Computed values

We ran r2SCAN+rVV10 on ZrSeS (P2$_1$/m, #11) (at a temperature of 300 K) and found that its frequency below which phonons contribute 50% of κ$_L$ is 44 cm^-1 and its frequency below which phonons contribute 90% of κ$_L$ is 122 cm^-1.

We ran r2SCAN on Cs$_2$Al$_2$Sb$_2$O$_7$ (P$\bar{3}$m1, #164) (at a temperature of 300 K) and found that its frequency below which phonons contribute 50% of κ$_L$ is 45 cm^-1 and its frequency below which phonons contribute 90% of κ$_L$ is 181 cm^-1.

We ran r2SCAN+U on InCrO$_3$ (R$\bar{3}$, #148) (at a temperature of 600 K) and found that its frequency below which phonons contribute 50% of κ$_L$ is 69 cm^-1 and its frequency below which phonons contribute 90% of κ$_L$ is 183 cm^-1.

We ran r2SCAN on Ba3Sc2O5F2 (I4/mmm) (at 300 K) and found that its frequency below which phonons contribute 50% of κ$_L$ is 62 cm^-1 and its frequency below which phonons contribute 90% of κ$_L$ is 340 cm^-1.

We ran r2SCAN+U on sarcopside-type Fe$_3$(PO$_4$)$_2$ (at a temperature of 300 K) and found that its frequency below which phonons contribute 50% of κ$_L$ is 62 cm^-1 and its frequency below which phonons contribute 90% of κ$_L$ is 160 cm^-1.

When DyP5 (P21/m) (at 600 K) is calculated with r2SCAN, the frequency below which phonons contribute 50% of κ$_L$ is 52 cm^-1 and the frequency below which phonons contribute 90% of κ$_L$ is 137 cm^-1.

We ran r2SCAN+U on Ba$_4$NiO$_6$ (R$\bar{3}$c, #167) (at a temperature of 300 K) and found that its frequency below which phonons contribute 50% of κ$_L$ is 43 cm^-1 and its frequency below which phonons contribute 90% of κ$_L$ is 164 cm^-1.

When AlTe (C2/m, #12) (at a temperature of 600 K) is calculated with r2SCAN+rVV10, the frequency below which phonons contribute 50% of κ$_L$ is 40 cm^-1 and the frequency below which phonons contribute 90% of κ$_L$ is 84 cm^-1.